Computed values

- 3-layer stack of WSi2N4 in AbBcBbA BcCaCcB CaAbAaC stacking, sites lettered from the bottom, anions in capitals: rev-vdW-DF2 (remark: not checked against measurements) lattice parameter fixed to that of the isolated monolayer 2.909 Å, binding energy per pair of adjacent layers 23.54 meV/Å^2, potential step (top vacuum minus bottom vacuum) 279.6 mV, out-of-plane polarization P_2D (positive upward) 2.476 pC/m
- parallel-oriented MoS2 bilayer during a lateral shift of its top layer from AbA BcB to AbA CaC stacking, under a vertical pressure of 2 GPa, sites lettered from the bottom, anions in capitals: r2SCAN+rVV10 (remark: not checked against measurements) lattice parameter fixed to that of the isolated monolayer 3.171 Å, change in the electrostatic potential jump, upper minus lower vacuum 165.1 mV, half the magnitude of the change in 2D out-of-plane polarization on switching 0.731 pC/m, barrier to relative in-plane translation of the layers 25.49 meV per unit cell, area-normalized sliding barrier 2.926 meV/Å^2, ideal interlayer shear strength 802 MPa
- 7-ML WSe2 with AbA/BcB/CaC/AbA/BcB/CaC/AbA interlayer registry, sites lettered from the bottom, anions in capitals: optB86b-vdW (remark: not checked against measurements) lattice parameter fixed to that of the isolated monolayer 3.297 Å, binding energy per pair of adjacent layers 24.87 meV/Å^2, potential step (top vacuum minus bottom vacuum) -304.8 mV, out-of-plane polarization P_2D (positive upward) -2.699 pC/m
- 6-layer stack of H-MoTe2 in AbA BcB CaC AbA BcB CaC stacking, sites lettered from the bottom, anions in capitals: r2SCAN+rVV10 lattice parameter fixed to that of the isolated monolayer 3.536 Å
- 4L-MoSe2 in the AbA-BcB-CbC-AcA configuration, sites lettered from the bottom, anions in capitals: r2SCAN+rVV10 lattice parameter fixed to that of the isolated monolayer 3.302 Å
- 3-layer stack of BN in Ab Ba Ab stacking, sites lettered from the bottom, anions in capitals: rev-vdW-DF2 (remark: not checked against measurements) lattice parameter fixed to that of the isolated monolayer 2.509 Å, binding energy per pair of adjacent layers 20.69 meV/Å^2, potential step (top vacuum minus bottom vacuum) 0.0 mV, out-of-plane polarization P_2D (positive upward) 0.000 pC/m
- a bilayer of α-In2Se3 (fourfold side down) on α-In2Se3 (fourfold side up) sliding from AcBbA BcCaB to AcBbA CaAbC stacking, at -1% biaxial strain, sites lettered from the bottom, anions in capitals: r2SCAN+rVV10 (remark: not checked against measurements; a layer's own planes slip at some shifts, so it may keep its form only by symmetry) a (fixed at the monolayer value for the given strain) 3.987 Å, change in the electrostatic potential jump, upper minus lower vacuum 7.2 mV, half the magnitude of the change in 2D out-of-plane polarization on switching 0.032 pC/m, interlayer binding energy 15.17 meV/Å^2, ideal interlayer shear strength 297 MPa
- vertical heterostructure of MoSe2, WSe2 and MoSe2 monolayers stacked AbA CaC AcA from the bottom up, sites lettered from the bottom, anions in capitals, strained to a common lattice: DFT-LDA (remark: not checked against measurements) a 3.247 Å, potential step (top vacuum minus bottom vacuum) 66.9 mV, out-of-plane polarization P_2D (positive upward) 0.592 pC/m
- bilayer of MoSSe (S-Mo-Se from the bottom) sliding from AbA BcB to AbA CaC stacking, sites lettered from the bottom, anions in capitals: optB86b-vdW (remark: not checked against measurements) lattice parameter fixed to that of the isolated monolayer 3.225 Å, change in the electrostatic potential jump, upper minus lower vacuum 116.5 mV, half the magnitude of the change in 2D out-of-plane polarization on switching 0.516 pC/m
- few-layer WS2 (5 layers, AbA BaB AcA BaB AbA stacking order), sites lettered from the bottom, anions in capitals: r2SCAN+rVV10 lattice parameter fixed to that of the isolated monolayer 3.173 Å
- bilayer InSe (parallel, AbbA BccB → AbbA CaaC sliding), at +2% biaxial strain, sites lettered from the bottom, anions in capitals: r2SCAN+rVV10 (remark: not checked against measurements) a (fixed at the monolayer value for the given strain) 4.085 Å, change in the electrostatic potential jump, upper minus lower vacuum -19.8 mV, half the magnitude of the change in 2D out-of-plane polarization on switching 0.087 pC/m, interlayer binding energy 14.75 meV/Å^2, barrier to relative in-plane translation of the layers 21.90 meV per unit cell, area-normalized sliding barrier 1.515 meV/Å^2
- stack of α-In2Se3-type Ga2Se3 (fourfold side down), α-In2Se3-type Ga2Se3 (fourfold side up) and α-In2Se3-type Ga2Se3 (fourfold side down) (bottom to top) in AbBcA BcAaB AbBcA stacking, sites lettered from the bottom, anions in capitals: optB86b-vdW (remark: not checked against measurements) lattice parameter fixed to that of the isolated monolayer 3.800 Å, binding energy per pair of adjacent layers 19.88 meV/Å^2, potential step (top vacuum minus bottom vacuum) -1118.0 mV, out-of-plane polarization P_2D (positive upward) -9.899 pC/m
- bilayer of H-MoSTe (Te-Mo-S from the bottom) on MoSe2 sliding from AbA BaB to AbA CbC stacking, sites lettered from the bottom, anions in capitals, strained to a common lattice: DFT-LDA (remark: not checked against measurements) a 3.268 Å, change in the electrostatic potential jump, upper minus lower vacuum 19.2 mV, half the magnitude of the change in 2D out-of-plane polarization on switching 0.085 pC/m, interlayer slip barrier from AbA BaB stacking 53.12 meV per unit cell, interlayer sliding barrier per unit area starting from the AbA BaB configuration 5.745 meV/Å^2, sliding barrier ΔE from the AbA CbC state 0.51 meV per unit cell
- a bilayer of H-WSTe (S-W-Te from the bottom) on WSe2 sliding from AbA BcB to AbA CaC stacking, sites lettered from the bottom, anions in capitals, strained to a common lattice: r2SCAN+rVV10 (remark: not checked against measurements) a 3.326 Å, in-plane strain εxx = εyy of the WSe2 layer 0.68 %, biaxial strain of the H-WSTe (S-W-Te from the bottom) layer -0.72 %, magnitude of the electrostatic potential step across a lone H-WSTe layer on this lattice 1.475 V, change in the electrostatic potential jump, upper minus lower vacuum 128.0 mV, half the magnitude of the change in 2D out-of-plane polarization on switching 0.567 pC/m
- an antiparallel bilayer of HfS2 sliding from AbC AcB to AbC BaC stacking, under a vertical pressure of 4 GPa, sites lettered from the bottom, anions in capitals: optB86b-vdW (remark: not checked against measurements) lattice parameter fixed to that of the isolated monolayer 3.612 Å, change in the electrostatic potential jump, upper minus lower vacuum -85.5 mV, half the magnitude of the change in 2D out-of-plane polarization on switching 0.378 pC/m, C11 component of the monolayer's 2D stiffness tensor 84.6 N/m, C12 component of the monolayer's 2D stiffness tensor 14.8 N/m
- MoS2-WS2-MoS2 sandwich structure with AbA-BaB-AbA stacking order, sites lettered from the bottom, anions in capitals, strained to a common lattice: r2SCAN+rVV10 (remark: not checked against measurements) a 3.172 Å, in-plane strain εxx = εyy of the MoS2 layer 0.02 %, in-plane strain εxx = εyy of the WS2 layer -0.04 %, binding energy per pair of adjacent layers 22.22 meV/Å^2, potential step (top vacuum minus bottom vacuum) 0.0 mV, out-of-plane polarization P_2D (positive upward) 0.000 pC/m